Calculated properties

formula  space group  functional  E_f [eV atom⁻¹]
TlKS  Pnma  PBEsol  -0.71